Computed values

When Al2BiP (aluminum bismuth phosphide) (I-42d, no. 122) is calculated with r²SCAN with spin-orbit coupling, the r²SCAN-calculated overall uniaxial share of spin polarisation at the valence band edge is 50 %, the r²SCAN spin-splitting energy ΔE at the CBM is 0.000 meV, the linear spin-splitting coefficient at the conduction band minimum (r2SCAN) is 0.01 eV Å, the r2SCAN Rashba fraction of the CBM spin texture is 0.00 % and the r2SCAN VBM valley splitting is 0.000 meV.
When Ag2MgTe2 (silver magnesium telluride) (Fdd2, no. 43) is calculated with r²SCAN with spin-orbit coupling, the r²SCAN-calculated overall uniaxial share of spin polarisation at the valence band edge is 87 %, the r²SCAN spin-splitting energy ΔE at the CBM is 0.000 meV, the linear spin-splitting coefficient at the conduction band minimum (r2SCAN) is 0.14 eV Å, the r2SCAN Rashba fraction of the CBM spin texture is 87 %, the uniaxial spin fraction at the CB edge (r2SCAN) is 84 % and the overall weight of one spin axis in the CB-edge spin texture with the r2SCAN meta-GGA is 84 %.